[HSE06] orthorhombic sodium tantalate in Pnma, (001) face, 8.2 Å thick film: E_vac − E_CBM = 3.48 eV
[PET-OMat-S (machine-learned potential)] Pt3In5Ga in I-4m2, (100) face, 6.8 Å thick film: γ_surf = 0.70 J/m2
[PBE] ZrVSi2 in Pmn2_1, (100) face, 5.5 Å thick film: vacuum work function = 3.90 eV
[MACE-MPA-0 (machine-learned potential)] NaKH2 in P4/mmm: shear modulus (VRH average) = 14.22 GPa, Young's modulus E in the Hill approximation = 34.53 GPa, c11 = 37.69 GPa, c12 = 15.55 GPa, c13 = 8.74 GPa, c33 = 39.88 GPa
[rev-vdW-DF2] SnBiSbTe4 in P2_1/m, 2D sheet, thickness of 2 layers: ionization potential (IP) = 4.98 eV
[PBEsol] TiZrNbN3 in Fmm2: lattice parameter a = 4.393 Å, unit-cell parameter b = 4.394 Å, lattice parameter c = 13.15 Å, crystallographic density D_x = 7.171 g/cm³, avg. NN distance r_NN = 2.131 Å, mean separation ⟨d⟩ between titanium and its 6 closest neighbors = 2.181 Å
[PET-OMAD-S (machine-learned potential)] MoWO6 in P4mm, neutral Mo-on-W antisite, 32-atom cell, from the pure elements: E_f = 0.91 eV
[LDA] MgO in Fm-3m, Cl substituting for O, 1 in 16 (remark: doubtful): M_tot per cell = 0.005 Bohr magnetons, largest atomic spin magnetic moment = 0.000 Bohr magnetons
[LDA] wurtzite boron phosphide, (10-10) face, 11.1 Å thick film: E_vac − E_CBM = 4.71 eV
[PBE] In2B in Pnnm: lattice parameter a = 5.289 Å, unit-cell parameter b = 5.874 Å, lattice parameter c = 3.794 Å, crystallographic density D_x = 6.775 g/cm³, avg. NN distance r_NN = 2.440 Å, shortest interatomic distance = 2.440 Å
[r2SCAN] Al2PAs in P3m1, neutral antisite phosphorus on the arsenic sublattice, 36-atom supercell, referenced to the pure elements (remark: doubtful: it includes the strain energy of another functional's geometry): E_f = -0.19 eV
[LDA] tistarite (titanium(III) oxide) (remark: doubtful: it includes the strain energy of another functional's geometry): ΔE_f = -3.41 eV per atom [measured: formation enthalpy = -1535.5 kJ/mol, or -3.1829 eV/atom (298 K)]